First-principles data

Calculations on Pt3Al4 in No. 12 with r2SCAN (remark: doubtful: the cells may differ in a second way, such as a distortion that only some of them made, so their differences needn't come from the stated change) yield a lattice parameter a of 7.466 Å, a b lattice parameter of 4.199 Å and a length of lattice vector c of 7.410 Å. With rVV10, we obtain for Te4Bi3AsCl4 in No. 8 a directional harmonic mean hole mass ⟨1/m_h*⟩⁻¹ of 0.583 m_0 and a mixing energy relative to TeAsCl and TeBiCl in the P63mc structure of 7.294 meV per atom. With HSE06, we obtain for the (11-20) face of ordered Sn0.2Ge0.8S0.4Se0.6 in No. 160 (film thickness 5.9 Å) (remark: doubtful: the cells may differ in a second way, such as a distortion that only some of them made, so their differences needn't come from the stated change) a theoretical lowest direct band-gap energy E_dir of 0.988 eV. With r²SCAN+SOC, we obtain for the point defect Au_Ni in WRu2Ni in No. 123 (site fraction 1/8) an electronic density of states near the Fermi level (within about 0.4 eV) of 0.670 states/eV per atom. Calculations on the (101) face of CaZr4Zn5 in No. 123 (film thickness 9.9 Å) with OFR2 yield an electronic density of states near the Fermi level (within about 0.2 eV) of 0.894 states/eV per atom. With vdW-DF-cx, we obtain for CuCl4 in No. 12 a maximum atom-resolved spin moment of 0.000 Bohr magnetons. With r2SCAN, we obtain for VAu7Cu8 in Fmmm (close pair) a minimum distance between the two vanadium atoms of 2.056 Å. With r²SCAN+rVV10, we obtain for the (100) face of Yb3Co in No. 62 (film thickness 3.6 Å) a theoretical E_gap of 0.0 eV. With HISS, we obtain for the (0001) face of MgNiO3 in No. 148 (film thickness 18.0 Å) (remark: doubtful: the cell may not be fully relaxed) a theoretical lowest direct band-gap energy E_dir of 3.340 eV. With OFR2, we obtain for the point defect Cd_Ag in Zr4Ag in No. 139 (site fraction 1/5) an electronic density of states near the Fermi level (within about 0.4 eV) of 1.028 states/eV per atom. Calculations on V4PS8 in No. 216 with OFR2 yield an electronic density of states near the Fermi level (within about 0.4 eV) of 0.502 states/eV per atom, a degree of spin polarisation around E_F of -28.71 % and a maximum atom-resolved spin moment of 0.859 Bohr magnetons. With PBEsol, we obtain for the (110) face of Sc2RuCo in No. 225 (film thickness 8.8 Å) a surface formation energy of 2.1 J m⁻².